formula & symmetry & case & functional & remark & energy of substitution [eV] \\
\hline
Ni$_{2}$AgIn & P-6m2, No. 187 & Hg incorporated on the Ag sublattice (site 2 of 3), on 1 of 9 sublattice sites & OFR2 & doubtful: it includes the strain energy of another functional's geometry & -0.5 \\
Sc10Sn3Sb3 & P31m & Al substituting for Sb, 1 in 9 & HSE06 & - & 1.2 \\
benitoite-type BaSi$_{4}$O$_{9}$ & - & In incorporated on the Si sublattice (6-fold site), on 1 of 8 sublattice sites & PBEsol & - & 5.8 \\
CoCu$_{2}$Al$_{4}$ & C2/m, No. 12 & Ni incorporated on the Cu sublattice, on 1 of 10 sublattice sites & HSE06 & - & -0.8 \\
UAsTe & P4/nmm, No. 129 & Bi incorporated on the Te sublattice, on 1 of 8 sublattice sites & rMS-RPBEl & doubtful: it includes the strain energy of another functional's geometry & 1.3 \\
In3Ga4P5As2 & R3m & Zn substituting for Ga (site 3 of 4), 1 in 12 & HSE06 & doubtful: it includes the strain energy of another functional's geometry & 0.9 \\
TiMnPtAl & F-43m, No. 216 & Sc incorporated on the Ti sublattice, on 1 of 8 sublattice sites & AM05 & doubtful: it includes the strain energy of another functional's geometry & 0.7 \\
Ta$_{5}$S$_{8}$ & - & W incorporated on the Ta sublattice (site 1 of 3) in a sheet, on 1 of 10 sublattice sites & vdW-DF-cx & doubtful: it includes the strain energy of another functional's geometry & 1.3 \\
Li$_{2}$CuAs & P-3m1, No. 164 & Zn incorporated on the Li sublattice, on 1 of 36 sublattice sites & HSE06 & - & 1.7 \\
MgZn2S3 & Cm & In substituting for Zn, 1 in 10 & BEEF-vdW & doubtful: it includes the strain energy of another functional's geometry & 1.8 \\
RhPt3Al4 & R3 & Pd substituting for Pt, 1 in 12 & r²SCAN & - & 0.3 \\
Ta$_{4}$GaP & P4/mcc, No. 124 & Zn incorporated on the Ga sublattice, on 1 of 4 sublattice sites & MACE-MPA-0 (machine-learned potential) & - & 0.8 \\
pyrochlore lanthanum stannate & - & Ti incorporated on the La sublattice, on 1 of 8 sublattice sites & PBEsol & - & 2.9 \\
Ba2WO5 & Pnma & S substituting for O (site 3 of 4), 1 in 20 & PBEsol & - & 3.1 \\
NaAlSi & P4/nmm & Ge substituting for Si, 1 in 8 & MACE-MPA-0 (machine-learned potential) & - & -0.3 \\
Hf$_{2}$NbSb & P4/mmm, No. 123 & Ta incorporated on the Nb sublattice, on 1 of 8 sublattice sites & AM05 & doubtful: it includes the strain energy of another functional's geometry & 0.2 \\
Ba5Sr2Ca5 & C2/m & La substituting for Sr, 1 in 6 & PET-MAD-S 1.6 (machine-learned potential) & - & 0.5 \\
TiZn & P4/mmm, No. 123 & Ta incorporated on the Ti sublattice, on 1 of 16 sublattice sites & HSE06 & - & 0.3 \\
Cd$_{3}$Hg$_{4}$Te$_{7}$ & Cm, No. 8 & Sb incorporated on the Hg sublattice (site 2 of 4), on 1 of 8 sublattice sites & HSE06 & doubtful: it includes the strain energy of another functional's geometry & 2.1 \\
Ga$_{4}$AlN$_{2}$P$_{3}$ & R3m, No. 160 & Pb incorporated on the Ga sublattice (site 3 of 4), on 1 of 12 sublattice sites & LDA & doubtful: it includes the strain energy of another functional's geometry & 1.0 \\
NaLiPo & P4/nmm, No. 129 & Cd incorporated on the Li sublattice, on 1 of 8 sublattice sites & r²SCAN & - & 2.2 \\
LaAuSb & P6$_{3}$/mmc, No. 194 & Bi incorporated on the Sb sublattice, on 1 of 12 sublattice sites & r²SCAN & - & 0.5 \\
Ga$_{7}$AlTe$_{4}$Se$_{4}$ & P3m1, No. 156 & Si incorporated on the Ga sublattice (site 5 of 7), on 1 of 21 sublattice sites & MACE-MPA-0 (machine-learned potential) & doubtful: it includes the strain energy of another functional's geometry & 0.6 \\
Pt2B & P63/mmc & Co substituting for Pt, 1 in 16 & PBEsol & - & 0.4 \\